crystal	symmetry	case	functional	remark	result
CsK3	P4/mmm	(110) surface, 7.6 Å film	LDA	-	work function φ 1.10 eV
ReSTe	#119	neutral antisite S on the Re sublattice, 24-atom cell	PBE	doubtful	total magnetization of the cell 0.444 Bohr magnetons; maximum site-projected spin moment 0.128 Bohr magnetons
rhombohedral Co3PdSi4	R3, #146	-	SevenNet-l3i5 (machine-learned potential)	-	B_0 216 GPa
GaAlAs2	P3m1	(11-20) surface, 8.0 Å film	WC	-	E_vac − E_VBM 5.29 eV
trigonal ordered In0.75Ga0.25Se	P3m1, #156	V_In^0 (site 1 of 3), 32-atom cell	PBE+D3(BJ)	-	average outward breathing displacement of the defect's nearest neighbours -0.770 Å; largest host-atom relaxation distance 1.359 Å
TaVP2	Imm2	(010) surface, 6.6 Å film	r2SCAN	doubtful: it includes the strain energy of another functional's geometry	surface energy 2.74 J m-2
tantalum nitride	-	(10-10) surface slab, about 8 Å thick	WC	-	D(E) averaged from about 0.2 eV below to about 0.2 eV above E_F 0.388 states/eV per atom
NbWTi2O8	Cmmm	neutral O vacancy (next to 2 Ti and 1 W), 24-atom cell, from the pure elements	SCAN	doubtful: it includes the strain energy of another functional's geometry	E_f 6.11 eV